harmonic transition-state theory on optB88-vdW//rev-vdW-DF2 predicts that the splitting of surface-bound MoCl into adsorbed molybdenum and chlorine atoms on Si-terminated tetragonal MoSi2(112) (remark: the same calculation in rev-vdW-DF2 missed its lab check on barriers) has a log10(k_f/s⁻¹) at 200 °C of 1.0, a log10(k_f/s⁻¹) at 300 °C of 2.9, a log10(k_f/s⁻¹) at 400 °C of 4.3 and a log10 k_b (s⁻¹ per site, unit coverages) at 300 °C of 8.7.
harmonic transition-state theory on r2SCAN+rVV10//rev-vdW-DF2 predicts that SiI2CH3* → CH3* + SiI2* on Si-terminated Mo3Si(110) (remark: the same calculation in rev-vdW-DF2 missed its lab check on barriers) has a log10(k_f/s⁻¹) at 200 °C of -3.3, a log10(k_f/s⁻¹) at 300 °C of -0.5, a log10(k_f/s⁻¹) at 400 °C of 1.5 and a log10 k_b (s⁻¹ per site, unit coverages) at 300 °C of 2.8.
harmonic transition-state theory on optB88-vdW//rev-vdW-DF2 gives splitting of Rh(CH2CHCH2)(CO)2* into Rh(CO)2* + CH2CHCH2* on the mixed aluminum/rhodium-terminated RhAl(110) surface (remark: the same calculation in rev-vdW-DF2 missed its lab check on barriers) a log10(k_f/s⁻¹) at 200 °C of 8.8, a log10(k_f/s⁻¹) at 300 °C of 9.6, a log10(k_f/s⁻¹) at 400 °C of 10.2, a log10 k_b (s⁻¹ per site, unit coverages) at 300 °C of 6.7 and a base-10 logarithm of the reactive sticking coefficient at 300 °C of 0.0.
harmonic transition-state theory on r2SCAN+rVV10//rev-vdW-DF2 gives splitting of Ti(NH3)Cl2* into TiCl2* + NH3* on the mixed nitrogen/titanium-terminated TiN(100) surface (remark: the same calculation in rev-vdW-DF2 missed its lab check on barriers) a log10(k_f/s⁻¹) at 200 °C of 10.1, a log10(k_f/s⁻¹) at 300 °C of 10.5, a log10(k_f/s⁻¹) at 400 °C of 10.8 and a log10 k_b (s⁻¹ per site, unit coverages) at 300 °C of 10.7.
harmonic transition-state theory on rev-vdW-DF2 predicts that the surface reaction MoO2(NH2)Br2(ads) → MoO2Br2(ads) + NH2(ads) on Mo/N-terminated β-Mo2N(001) (remark: this method missed its lab check on barriers; further bonds break past the saddle) has a log10(k_f/s⁻¹) at 200 °C of 7.0, a log10(k_f/s⁻¹) at 300 °C of 8.0, a log10(k_f/s⁻¹) at 400 °C of 8.7 and a log10 k_b (s⁻¹ per site, unit coverages) at 300 °C of 2.4.
harmonic transition-state theory on r2SCAN+rVV10//rev-vdW-DF2 predicts that the reaction CH3CH2CHCH2* → CH3CHCHCH2* + H* on Rh(211) (remark: the same calculation in rev-vdW-DF2 missed its lab check on barriers; the slab's lower magnetic state isn't used) has a log10(k_f/s⁻¹) at 200 °C of 12.3, a log10(k_f/s⁻¹) at 300 °C of 12.4, a log10(k_f/s⁻¹) at 400 °C of 12.5, a log10 k_b (s⁻¹ per site, unit coverages) at 300 °C of 5.8 and a base-10 logarithm of the reactive sticking coefficient at 300 °C of 0.0.
harmonic transition-state theory on optB88-vdW//rev-vdW-DF2 gives the reaction cymene* → cyclo[C(CH(CH3)2)CHCHC(CH2)CHCH]* + H* on Ru(0001) (cymene: p-cymene) (remark: the same calculation in rev-vdW-DF2 missed its lab check on barriers) a log10(k_f/s⁻¹) at 200 °C of 11.1, a log10(k_f/s⁻¹) at 300 °C of 11.5, a log10(k_f/s⁻¹) at 400 °C of 11.8, a log10 k_b (s⁻¹ per site, unit coverages) at 300 °C of 6.3 and a base-10 logarithm of the reactive sticking coefficient at 300 °C of 0.0.
harmonic transition-state theory on rev-vdW-DF2 gives the reaction H2* + F* → HF* + H* on Si/Ti-terminated C54-TiSi2(131) (axes a < b < c) (remark: this method missed its lab check on barriers) a log10 of the forward reaction rate per site in s⁻¹ at unit coverages and 200 °C of -4.0, a log10 of the forward reaction rate per site in s⁻¹ at unit coverages and 300 °C of -1.3, a log10 of the forward reaction rate per site in s⁻¹ at unit coverages and 400 °C of 0.6 and a log10 k_b (s⁻¹ per site, unit coverages) at 300 °C of 11.4.
harmonic transition-state theory on RPBE//rev-vdW-DF2 predicts that splitting of SiFCH3* into CH3* + SiF* on the mixed cobalt/silicon-terminated CoSi(100) surface has a log10(k_f/s⁻¹) at 200 °C of 0.1, a log10(k_f/s⁻¹) at 300 °C of 2.1, a log10(k_f/s⁻¹) at 400 °C of 3.5 and a log10 k_b (s⁻¹ per site, unit coverages) at 300 °C of 8.3.
harmonic transition-state theory on r2SCAN+rVV10//rev-vdW-DF2 predicts that WO2(ads) → WO(ads) + O(ads) on Si-terminated tetragonal WSi2(112) (remark: the same calculation in rev-vdW-DF2 missed its lab check on barriers; the surface itself rearranges) has a log10(k_f/s⁻¹) at 200 °C of -3.3, a log10(k_f/s⁻¹) at 300 °C of -0.4, a log10(k_f/s⁻¹) at 400 °C of 1.7 and a log10 k_b (s⁻¹ per site, unit coverages) at 300 °C of 1.3.
harmonic transition-state theory on optB88-vdW//rev-vdW-DF2 gives the loss of one H atom from adsorbed CH3OH to the Al/Ni-terminated NiAl(110) surface, leaving CH3O* and H* (remark: the same calculation in rev-vdW-DF2 missed its lab check on barriers) a log10(k_f/s⁻¹) at 200 °C of 8.6, a log10(k_f/s⁻¹) at 300 °C of 9.3, a log10(k_f/s⁻¹) at 400 °C of 9.8, a log10 k_b (s⁻¹ per site, unit coverages) at 300 °C of 3.9 and a base-10 logarithm of the reactive sticking coefficient at 300 °C of -0.6.
harmonic transition-state theory on rev-vdW-DF2 predicts that the reaction MoCp(CO)2(NO)* → Mo(cyclo[CCHCHCHCH])(CO)2(NO)* + H* on Mo(110) precovered with 1.7 (Cp) per nm² (in-plane cell area 1.75 nm²) (remark: this method missed its lab check on clean surfaces' barriers; an adsorbed state may be short-lived; it may split as it lands; the barrier may be too high, as the path starts above the reactants' lowest state; may be too fast, as any rise to the separated fragments isn't counted) has a log10(k_f/s⁻¹) at 200 °C of -10.8, a log10(k_f/s⁻¹) at 300 °C of -6.8 and a log10(k_f/s⁻¹) at 400 °C of -3.9.
harmonic transition-state theory on optB88-vdW//rev-vdW-DF2 gives the reaction CH2NH2* → CHNH2* + H* on Al-terminated Al3Ta(110) (remark: the same calculation in rev-vdW-DF2 missed its lab check on barriers) a log10(k_f/s⁻¹) at 200 °C of -2.6, a log10(k_f/s⁻¹) at 300 °C of 0.1, a log10(k_f/s⁻¹) at 400 °C of 2.0 and a log10 k_b (s⁻¹ per site, unit coverages) at 300 °C of 8.5.
harmonic transition-state theory on RPBE//rev-vdW-DF2 gives the reaction Al(N(CH3)2)2(iPr-amd)* → Al(N(CH3)2)2* + iPr-amd* on Al/Co-terminated CoAl(110) (iPr-amd: N,N'-diisopropylacetamidinate) (remark: the reactant is unbound in this method, so this means little) a log10(k_f/s⁻¹) at 200 °C of 3.8, a log10(k_f/s⁻¹) at 300 °C of 5.2 and a log10(k_f/s⁻¹) at 400 °C of 6.2.
harmonic transition-state theory on optB88-vdW//rev-vdW-DF2 gives SiH3Br* → SiH3* + Br* on the Si-terminated NbSi2(10-12) surface (remark: the same calculation in rev-vdW-DF2 missed its lab check on barriers; it probably has a faster way to split) a log10(k_f/s⁻¹) at 200 °C of 11.1, a log10(k_f/s⁻¹) at 300 °C of 11.3, a log10(k_f/s⁻¹) at 400 °C of 11.5, a log10 k_b (s⁻¹ per site, unit coverages) at 300 °C of 4.1 and a base-10 logarithm of the reactive sticking coefficient at 300 °C of 0.0.
harmonic transition-state theory on RPBE//rev-vdW-DF2 predicts that the reaction CH3CH* + O* → CH3C* + OH* on Co(0001) has a log10 of the forward reaction rate per site in s⁻¹ at unit coverages and 200 °C of 2.1, a log10 of the forward reaction rate per site in s⁻¹ at unit coverages and 300 °C of 4.1, a log10 of the forward reaction rate per site in s⁻¹ at unit coverages and 400 °C of 5.5 and a log10 k_b (s⁻¹ per site, unit coverages) at 300 °C of 1.1.
harmonic transition-state theory on rev-vdW-DF2 predicts that the reaction of adsorbed cyclo[CH(O)CH2CH2CHCHCH2CH2CH] with adsorbed O to adsorbed cyclo[CCH(O)CH2CH2CHCHCH2CH2] and OH on Ir(111) (remark: this method missed its lab check on barriers) has a log10 of the forward reaction rate per site in s⁻¹ at unit coverages and 200 °C of 2.7, a log10 of the forward reaction rate per site in s⁻¹ at unit coverages and 300 °C of 4.6, a log10 of the forward reaction rate per site in s⁻¹ at unit coverages and 400 °C of 6.0 and a log10 k_b (s⁻¹ per site, unit coverages) at 300 °C of 2.1.
harmonic transition-state theory on RPBE//rev-vdW-DF2 gives the reaction H2* → 2 H* on Ni/Si-terminated NiSi(111) precovered with 5.2 H per nm² (1.16 nm² cell) (remark: the layer rearranges into a higher form than its reference, and a lower one may exist; the search may have missed a lower arrangement of the layer; the reactant is unbound in this method, so this means little) a log10(k_f/s⁻¹) at 200 °C of 7.6, a log10(k_f/s⁻¹) at 300 °C of 8.6 and a log10(k_f/s⁻¹) at 400 °C of 9.3.
harmonic transition-state theory on rev-vdW-DF2 gives the reaction SiH2I2* → SiH2I* + I* on Si-terminated PtSi(011) (axes b < a < c) (remark: this method missed its lab check on barriers) a log10(k_f/s⁻¹) at 200 °C of 11.9, a log10(k_f/s⁻¹) at 300 °C of 12.0, a log10(k_f/s⁻¹) at 400 °C of 12.1, a log10 k_b (s⁻¹ per site, unit coverages) at 300 °C of -0.9 and a base-10 logarithm of the reactive sticking coefficient at 300 °C of -0.3.
harmonic transition-state theory on RPBE//rev-vdW-DF2 gives H2_ads + Cl_ads → HCl_ads + H_ads on silicon-terminated IrSi(011) (indexed with b < a < c) a log10 of the forward reaction rate per site in s⁻¹ at unit coverages and 200 °C of -0.8, a log10 of the forward reaction rate per site in s⁻¹ at unit coverages and 300 °C of 1.0, a log10 of the forward reaction rate per site in s⁻¹ at unit coverages and 400 °C of 2.2 and a log10 k_b (s⁻¹ per site, unit coverages) at 300 °C of 10.2.
harmonic transition-state theory on RPBE//rev-vdW-DF2 gives the reaction Ta(HN(CH3)2)(N(CH3)2)3(NH)* → Ta(N(CH3)2)3(NH)* + HN(CH3)2* on N-terminated ε-TaN(10-11) a log10(k_f/s⁻¹) at 200 °C of 10.8, a log10(k_f/s⁻¹) at 300 °C of 11.2, a log10(k_f/s⁻¹) at 400 °C of 11.4 and a log10 k_b (s⁻¹ per site, unit coverages) at 300 °C of -12.9.
harmonic transition-state theory on optB88-vdW//rev-vdW-DF2 predicts that the reaction RuCp2* → Ru(cyclo[CCHCHCHCH])(Cp)* + H* on Al-terminated RuAl(100) (remark: the same calculation in rev-vdW-DF2 missed its lab check on barriers; the barrier may be too low, as DFT didn't follow the whole path) has a log10(k_f/s⁻¹) at 200 °C of 3.2, a log10(k_f/s⁻¹) at 300 °C of 4.8, a log10(k_f/s⁻¹) at 400 °C of 5.9, a log10 k_b (s⁻¹ per site, unit coverages) at 300 °C of -10.4 and a base-10 logarithm of the reactive sticking coefficient at 300 °C of -5.9.
harmonic transition-state theory on rev-vdW-DF2 gives the reaction Ta(N(CH3)2)5* → Ta(CH3NCH2)(N(CH3)2)4* + H* on Si-terminated TaSi2(10-12) (remark: this method missed its lab check on barriers; the barrier may be too low, as DFT didn't follow the whole path) a log10(k_f/s⁻¹) at 200 °C of 10.2, a log10(k_f/s⁻¹) at 300 °C of 10.9, a log10(k_f/s⁻¹) at 400 °C of 11.3, a log10 k_b (s⁻¹ per site, unit coverages) at 300 °C of 10.0 and a base-10 logarithm of the reactive sticking coefficient at 300 °C of -0.1.
harmonic transition-state theory on r2SCAN+rVV10//rev-vdW-DF2 gives *HfH → *Hf + *H on the mixed Hf/N-terminated HfN(100) surface (remark: the same calculation in rev-vdW-DF2 missed its lab check on barriers; the program warned about an electronic state) a log10(k_f/s⁻¹) at 200 °C of 3.5, a log10(k_f/s⁻¹) at 300 °C of 5.2, a log10(k_f/s⁻¹) at 400 °C of 6.4 and a log10 k_b (s⁻¹ per site, unit coverages) at 300 °C of 9.9.
harmonic transition-state theory on r2SCAN+rVV10//rev-vdW-DF2 predicts that the reaction Cu(CH3CH(CH2)NC(CH3)NCH(CH3)CH3)* → Cu* + CH3CH(CH2)NC(CH3)NCH(CH3)CH3* on Al-terminated θ-CuAl2(001) (remark: the same calculation in rev-vdW-DF2 missed its lab check on barriers; the saddle has no imaginary mode on a rigid slab; the surface itself rearranges) has a log10(k_f/s⁻¹) at 200 °C of 5.3, a log10(k_f/s⁻¹) at 300 °C of 6.5 and a log10(k_f/s⁻¹) at 400 °C of 7.4.
harmonic transition-state theory on optB88-vdW//rev-vdW-DF2 predicts that the reaction Si2H6* → 2 SiH3* on Si-terminated NiSi2(111) precovered with 3.3 acac per nm² (1.54 nm² cell, acac: acetylacetonate) (remark: the same calculation in rev-vdW-DF2 missed its lab check on clean surfaces' barriers) has a log10(k_f/s⁻¹) at 200 °C of -4.0, a log10(k_f/s⁻¹) at 300 °C of -1.5, a log10(k_f/s⁻¹) at 400 °C of 0.3, a log10 k_b (s⁻¹ per site, unit coverages) at 300 °C of -4.7 and a decadic logarithm of the reactive sticking coefficient at 300 °C in the absence of blocking by the layer of -12.7.
harmonic transition-state theory on RPBE//rev-vdW-DF2 predicts that the reaction cyclo[CCHCHCHCH]* → cyclo[CCCHCHCH]* + H* on Al/Sc-terminated Al3Sc(111) precovered with 13.8 Al per nm² (1.16 nm² cell) has a log10(k_f/s⁻¹) at 200 °C of 3.7, a log10(k_f/s⁻¹) at 300 °C of 5.4 and a log10(k_f/s⁻¹) at 400 °C of 6.6.
harmonic transition-state theory on r2SCAN+rVV10//rev-vdW-DF2 gives cyclo[CH(SiCl2)CHCHCHCH]* → cyclo[CH(SiCl)CHCHCHCH]* + Cl* on Si-terminated RhSi(011) (MnP type, b < a < c) (remark: the same calculation in rev-vdW-DF2 missed its lab check on barriers) a log10(k_f/s⁻¹) at 200 °C of 7.7, a log10(k_f/s⁻¹) at 300 °C of 8.6, a log10(k_f/s⁻¹) at 400 °C of 9.2 and a log10 k_b (s⁻¹ per site, unit coverages) at 300 °C of 9.4.
harmonic transition-state theory on rev-vdW-DF2 gives the elementary step H2O* → OH* + H* on the Si-terminated (111) surface of CoSi2 at a preadsorbed Si coverage of 16.1 nm⁻² (in-plane cell area 1.12 nm²) (remark: this method missed its lab check on clean surfaces' barriers) a log10(k_f/s⁻¹) at 200 °C of 9.0, a log10(k_f/s⁻¹) at 300 °C of 9.2, a log10(k_f/s⁻¹) at 400 °C of 9.3, a log10 k_b (s⁻¹ per site, unit coverages) at 300 °C of -0.8 and a base-10 logarithm of the reactive sticking coefficient at 300 °C of -3.3.
harmonic transition-state theory on r2SCAN+rVV10//rev-vdW-DF2 predicts that the breakup of surface-bound Ti(N(CH3)2)Cl2 into TiCl2 and N(CH3)2 adsorbates on aluminum-terminated gamma-TiAl(110) (remark: the same calculation in rev-vdW-DF2 missed its lab check on barriers; the energy of spin polarization is rev-vdW-DF2's; the slab's lower magnetic state isn't used) has a log10(k_f/s⁻¹) at 200 °C of 1.5, a log10(k_f/s⁻¹) at 300 °C of 3.5, a log10(k_f/s⁻¹) at 400 °C of 4.9 and a log10 k_b (s⁻¹ per site, unit coverages) at 300 °C of 7.0.